DFT results

[HSE06+SOC] YScO3 (R-3), holes: highest power factor over relaxation time (300 K) = 41 ×10¹⁰ W/(m K² s), highest power factor over relaxation time (600 K) = 45 ×10¹⁰ W/(m K² s), highest power factor over relaxation time (900 K) = 45 ×10¹⁰ W/(m K² s)